First-principles data

wurtzite CdSe [P63mc], -3% uniaxial strain along [0001] | MACE-MPA-0 (machine-learned potential) (remark: without LO-TO splitting) | ω_max(Γ) 170 cm⁻¹
RhCo [P4/mmm, tetragonal] | DFT-PBEsol (remark: doubtful: it includes the strain energy of another functional's geometry) | relative energy E_rel (reference: R3̄m ordering) 11.43 meV per atom
Lu₂CrFeO₆ [P2₁/c, monoclinic] | DFT-r2SCAN | magnetization M 0.20 μB/atom
GaBP₂ [P3m1, trigonal] | DFT-PBEsol | a-axis length 3.488 angstrom | unit-cell parameter c 5.907 angstrom | ρ_calc 3.801 g/cm3 | average nearest-neighbor distance 2.074 angstrom | d_min(P–first shell) 1.974 angstrom | d_max from P to its first coordination shell 2.332 angstrom
zinc blende cadmium sulfide, +1.5% biaxial strain in the (111) plane, other dimensions held | GW (G₀W₀@PBE) | calculated direct gap E_g,dir 1.809 eV; vs lab value: unstrained CdS (zincblende, F-43m): band gap = 2.4 eV (300 K, direct)
V2OSeI2 [P4mm] | DFT (LDA) (remark: doubtful: it includes the strain energy of another functional's geometry) | formation energy per atom -1.10 eV per atom
HfTi₂CN₂ [I4mm, tetragonal] | DFT (LDA) | DOS near E_F (about ±0.2 eV) 0.331 states/eV per atom
CsPt₂Se₃ [R3̄m, rhombohedral], at 4 GPa | DFT-PBEsol | average volume per atom 25.0 A^3/atom